First-principles data

When the gas-phase reaction Al(CH3O)(CH3)2 → Al(CH3O)(CH3) + CH3 is calculated with ωB97M-V//PBE0-D3(BJ) (remark: not checked against measurements), the molar enthalpy of reaction at 298 K is 356.5 kJ mol⁻¹.